Calculated properties

## gaseous HfCl4(NCMe)⁻, doublet, rearranged, anion of: (acetonitrile)tetrachlorohafnium
ωB97X-D3(BJ) results
Hf Hirshfeld charge: 0.51 e
lowest Hirshfeld partial charge on any Cl atom: -0.34 e
most positive Hirshfeld charge on a single Cl atom: -0.28 e
Hirshfeld spin population on the Hf atom: 0.24
lowest spin population on an individual chlorine atom from Hirshfeld analysis: 0.01
maximum Hirshfeld spin population ρs(Cl): 0.03